Computed values

With G0W0@HSE06, we obtain for La4CoO8 [Cmmm] a least direct gap within one spin by G0W0 from HSE06 of 2.95 eV, a splitting of the conduction edge between the spins by G0W0 from HSE06 of 0.42 eV, a band gap by G0W0 from HSE06 of 2.78 eV and a splitting of the valence edge between the spins by G0W0 from HSE06 of 0.09 eV.